Within DFT-PBEsol, intermetallic BaLu2Zr(11-20) (No. 187) (3.5-Å-thick slab) is found to have a surface energy γ of 0.98 J/m2.
The (110) surface plane of titanium chromium nitride TiCrN2 (No. 123) (6.2-Å-thick slab) was studied in DFT-PBE (remark: doubtful: it includes the strain energy of another functional's geometry), where its surface energy γ equals 1.08 J/m2.
Within DFT-r2SCAN, rock salt yttrium bismuthide(110) (No. 225) (8.8-Å-thick slab) is found to have a surface energy γ of 0.99 J/m2.
Within WC, the (100) surface plane of lanthanum palladium germanide LaPd2Ge2 (No. 139) (4.4-Å-thick slab) (remark: doubtful: it includes the strain energy of another functional's geometry) is found to have a surface energy γ of 1.24 J/m2.